First-principles data

GGA-PBE run on ordered ZnTe0.25Se0.75 in P-43m, no. 215 finished: Poisson's ratio (Voigt–Reuss–Hill average) = 0.290, speed of sound (longitudinal, polycrystalline) = 4.073 km/s, polycrystalline transverse sound velocity = 2.214 km/s, elastic Debye temperature θD = 251.2 K
PBE0@PBE run on SrCa3Al6O13 in R3m, no. 160 finished: calculated band gap = 6.09 eV
MEAM (force field) run on MnCo in P4/mmm, no. 123 finished: atomic volume = 11.4 Å³ per atom
GGA-PBEsol run on BiSb3Se4Te2, neutral Se monovacancy (VSe) (site 3 of 4) in a sheet, calculated in a cell of 20 atoms finished: calculated largest eigenvalue gap in the neighborhood of the Fermi level = 0.422 eV, calculated HOMO-LUMO gap = 0.422 eV
RPBE run on ordered Sc0.5In0.5N, (11-20) surface slab, thickness: approx. 7 Å finished: E_vac − E_VBM = 4.50 eV
GGA-PBEsol run on SrHfSbBi in R3m, no. 160 finished: formation energy = -0.64 eV atom⁻¹
GGA-PBEsol run on ordered Si0.5Ge0.5(1 0 0) slab in Ama2, no. 40, H-terminated 9.8 Å slab finished: surface energy γ relative to the bulk crystal and gas-phase H2 = 0.244 J/m²
GGA-PBE run on InPS4 in I-4, no. 82, neutral In monovacancy (VIn), calculated in a cell of 30 atoms finished: average outward displacement of the defect's nearest neighbors = 0.357 Å, maximum atomic displacement in the host lattice = 1.084 Å
GGA-PBEsol run on CoFe(1 0 0) slab in Cmmm, no. 65, film thickness 8.3 Å finished: E_surf = 2.88 J/m²
HSE06@PBE run on ZnSe, (110) surface slab, roughly 12 Å in thickness, outermost Se sites occupied by Te finished: electron affinity = 3.31 eV
HSE run on B3Al4NAs6 in Cm, no. 8 finished: calculated largest eigenvalue gap in the neighborhood of the Fermi level = 0.380 eV, calculated HOMO-LUMO gap = 0.380 eV
PET-OMat-S (machine-learned potential) run on BaFeNiAl9 in P-6m2, no. 187 finished: GH = 57.35 GPa, polycrystalline Young's modulus (Hill) = 138.8 GPa, frequency of the highest optical mode at Γ in the computed cell = 454.6 cm-1, mixing enthalpy with respect to P6/mmm BaFe2Al9 and P6/mmm BaNi2Al9 = -23.68 meV/atom, Poisson's ratio (Voigt–Reuss–Hill average) = 0.210, speed of sound (longitudinal, polycrystalline) = 6.447 km/s